At the DFT-r2SCAN level, Zn₃Pd₆Sc (No. 11) shows a number of electrons in occupied 3d states per Sc atom of 1.7, a centroid of the occupied Sc 3d PDOS (E_F = 0) of -2.77 eV, a number of electrons in occupied 4d states per Pd atom of 9.5, a centroid of the occupied Pd 4d PDOS (E_F = 0) of -3.09 eV, a number of electrons in occupied 3d states per Zn atom of 10 and a centroid of the occupied Zn 3d PDOS (E_F = 0) of -7.30 eV.